Task: estimate the r2SCAN+rVV10//rev-vdW-DF2 result for N₂H₄(ads) → NH₂NH(ads) + H(ads) on Mo(321) at a F precoverage of 10.8 nm⁻² (surface cell area 1.11 nm²) (remark: the same calculation in rev-vdW-DF2 missed its lab check on clean surfaces' barriers).
Answer: E_a of the reverse step, with the products adsorbed apart as the reference 1.24 eV and difference in gas-referenced transition-state energy between the covered and clean surfaces (covered − clean) 0.75 eV

Task: estimate the optB88-vdW//rev-vdW-DF2 result for the formation of CO₂* and adsorbed atomic carbon from CC(O)O* on ruthenium (101̄5) precovered with O at an areal density of 14.8 at./nm² (surface cell area 1.35 nm²) (remark: the same calculation in rev-vdW-DF2 missed its lab check on clean surfaces' barriers; the surface itself rearranges; the layer rearranges into a higher form than its reference, and a lower one may exist; the search may have missed a lower arrangement of the layer).
Answer: E_a of the reverse step, with the products adsorbed apart as the reference 2.16 eV

Q: What does RPBE//rev-vdW-DF2 give for SiH₃CH₃(ad) → SiH₂CH₃(ad) + H(ad) on Ni/Si-terminated NiSi(111) precovered with 6.9 × 10¹⁴ Cl atoms/cm² (surface cell area 1.16 nm²) (remark: the layer rearranges into a higher form than its reference, and a lower one may exist; the saddle has no imaginary mode on a rigid slab; the surface itself rearranges)?
A: The E_a of the reverse step, with the products adsorbed apart as the reference is 0.51 eV.

Task: estimate the RPBE//rev-vdW-DF2 result for the fragmentation of adsorbed SiHCl₃ into adsorbed SiCl₃ and one hydrogen adatom on the Si-terminated (112) face of tetragonal WSi₂ with silicon predeposited at an areal density of 14.5 atoms/nm² (surface cell area 1.24 nm²) (remark: the surface itself rearranges; the search may have missed a lower arrangement of the layer).
Answer: E_a of the reverse step, with the products adsorbed apart as the reference 2.03 eV

Q: What does r2SCAN+rVV10//rev-vdW-DF2 give for the reaction SiH2I2* → SiHI2* + H* on Si-terminated NbSi2(10-12) precovered with 7.8 CH3O per nm² (1.53 nm² cell) (remark: the same calculation in rev-vdW-DF2 missed its lab check on clean surfaces' barriers; the surface itself rearranges; includes a transfer of charge that depends on the cell, and is probably overstated; the barrier may be too high, as the path starts above the reactants' lowest state; the layer rearranges into a higher form than its reference, and a lower one may exist; the barrier may be too low, as DFT didn't follow the whole path)?
A: The E_a of the reverse step, with the products adsorbed apart as the reference is 1.08 eV.

Q: What does optB88-vdW//rev-vdW-DF2 give for SiH₃CH₃(ads) → CH₃(ads) + SiH₃(ads) on CoSi₂(111) (Si termination, Co precoverage 5.4 nm⁻²) (surface cell area 1.12 nm²) (remark: the same calculation in rev-vdW-DF2 missed its lab check on clean surfaces' barriers; the program warned about an electronic state; only an estimate, as no saddle converged)?
A: The E_a of the reverse step, with the products adsorbed apart as the reference is 1.13 eV.

Q: What does rev-vdW-DF2 give for the reaction NiCl2* → NiCl* + Cl* on Si-terminated NiSi2(111) precovered with 7.8 H per nm² (1.15 nm² cell) (remark: this method missed its lab check on clean surfaces' barriers; an adsorbed state may be short-lived; the layer rearranges into a higher form than its reference, and a lower one may exist)?
A: The E_a of the reverse step, with the products adsorbed apart as the reference is 0.78 eV.

Q: What does optB88-vdW//rev-vdW-DF2 give for dissociation of adsorbed HI into adsorbed H and I on Si-terminated TaSi₂(101̄2) precovered with 6.5 I per nm² (surface cell area 1.53 nm²) (remark: the same calculation in rev-vdW-DF2 missed its lab check on clean surfaces' barriers; the surface itself rearranges; the barrier may be too high, as the path starts above the reactants' lowest state; the layer rearranges into a higher form than its reference, and a lower one may exist; the search may have missed a lower arrangement of the layer)?
A: The E_a of the reverse step, with the products adsorbed apart as the reference is 0.99 eV.

Q: What does RPBE//rev-vdW-DF2 give for the SiH₂Cl₂* → SiH₂Cl* + Cl* step on Co/Si-terminated CoSi(100) carrying 0.6 preadsorbed 1,4-diisopropyl-1,4-diazabutadiene (iPr-dad) ligands per nm² (1.56 nm² cell, iPr-dad: 1,4-diisopropyl-1,4-diazabutadiene) (remark: the barrier may be far too high, as the path may not begin at the reactant's lowest pose)?
A: The E_a of the reverse step, with the products adsorbed apart as the reference is 0.59 eV and the transition-state energy relative to the gas-phase reactant is -0.19 eV.

Task: estimate the rev-vdW-DF2 result for the surface reaction SiH₂I₂* → SiH₂I* + I* on CsCl-type RuSi (110), Ru/Si-terminated, carrying 14.4 Si per nm² beforehand (surface cell area 0.97 nm²) (remark: this method missed its lab check on clean surfaces' barriers; the surface itself rearranges).
Answer: E_a of the reverse step, with the products adsorbed apart as the reference 1.31 eV

Q: What does r2SCAN+rVV10//rev-vdW-DF2 give for the Si₂Cl₆* → SiCl₂SiCl₃* + Cl* step on IrSi(011) with Si termination, axes b < a < c, and 10.2 P per nm² preadsorbed (surface cell area 1.57 nm²) (remark: the same calculation in rev-vdW-DF2 missed its lab check on clean surfaces' barriers; the surface itself rearranges; the layer rearranges into a higher form than its reference, and a lower one may exist; an adsorbed state may be short-lived; the saddle has no imaginary mode on a rigid slab; DFT didn't follow the whole path)?
A: The E_a of the reverse step, with the products adsorbed apart as the reference is 0.43 eV.

Task: estimate the r2SCAN+rVV10//rev-vdW-DF2 result for Ir(CH₂CHCH)* → Ir* + CH₂CHCH* (IrAl(110), Al/Ir-terminated, precovered with 5.9 Al(CH₃) nm⁻²) (surface cell area 1.02 nm²) (remark: the same calculation in rev-vdW-DF2 missed its lab check on clean surfaces' barriers; the saddle is mainly another motion than the bond's breaking).
Answer: E_a of the reverse step, with the products adsorbed apart as the reference 0.97 eV

Task: estimate the optB88-vdW//rev-vdW-DF2 result for the reaction (Cp)* → cyclo[CCHCHCHCH]* + H* on Si-terminated PtSi(011) (axes b < a < c) precovered with 15.8 Si per nm² (1.58 nm² cell) (remark: the same calculation in rev-vdW-DF2 missed its lab check on clean surfaces' barriers; the surface itself rearranges; the layer rearranges into a lower form than its reference; an adsorbed state may be short-lived; the search may have missed a lower arrangement of the layer).
Answer: E_a of the reverse step, with the products adsorbed apart as the reference 1.83 eV

Q: What does optB88-vdW//rev-vdW-DF2 give for the elementary step Rh(CH₂CHCH₂)(CO)* → Rh(CO)* + CH₂CHCH₂* on RhAl(110) (Al/Rh termination) precovered with 4.9 AlCl per nm² (surface cell area 1.01 nm²) (remark: the same calculation in rev-vdW-DF2 missed its lab check on clean surfaces' barriers)?
A: The E_a of the reverse step, with the products adsorbed apart as the reference is 0.82 eV and the difference in gas-referenced transition-state energy between the covered and clean surfaces (covered − clean) is -0.92 eV.

Q: What does optB88-vdW//rev-vdW-DF2 give for H abstraction from BH₃* forming BH₂* and H* on Rh(211) functionalized with 1.7 acac per nm² (1.78 nm² cell, acac: acetylacetonate) (remark: the same calculation in rev-vdW-DF2 missed its lab check on clean surfaces' barriers; an adsorbed state may be short-lived)?
A: The E_a of the reverse step, with the products adsorbed apart as the reference is 0.48 eV.

Task: estimate the rev-vdW-DF2 result for the reaction Ni(PF3)* → Ni* + PF3* on Ni-terminated δ-Ni2Si(100) (axes b < a < c) precovered with 8.6 SiCl per nm² (surface cell area 1.05 nm²) (remark: this method missed its lab check on clean surfaces' barriers; the layer rearranges into a lower form than its reference; the layer has a lower arrangement that the search missed; the layer rearranges into a higher form than its reference, and a lower one may exist).
Answer: E_a of the reverse step, with the products adsorbed apart as the reference 0.68 eV